Calculated properties

non-crystalline SiO2 carrying 4.1 OH per nm² of surface, O atom (bonded to O and Si of the surface) of adsorbed atomic O, coverage = 0.69/nm2
functional: HSE06 ΔSCF on r²SCAN+rVV10 geometries
remark: its lab check passed, but had no case like this; one small patch, and a learned potential made the glass; the surface is metastable, as it has a lower form; a bond of the surface opens; less sure, as electrons probably drifted into a level that the hole pulls down
O 1s core ionization energy (relative to the vacuum level of the surface with no adsorbate, calibrated using one experimental peak): 539.54 eV
O 1s BE shift from the substrate signal: 1.37 eV